r2SCAN meta-GGA run on samarium aluminate perovskite finished: elastic constant C44 = 151 GPa, elastic constant C55 = 103 GPa, elastic constant C66 = 151 GPa